Q: What does r2SCAN give for FeRhAu in Cmcm?
A: The EFG asymmetry (Fe) is 0.73, the Rh-site Vzz is 0.66 ×10²¹ V/m², the EFG asymmetry (Rh) is 0.97, the Au-site Vzz is 5.90 ×10²¹ V/m² and the EFG asymmetry (Au) is 0.69.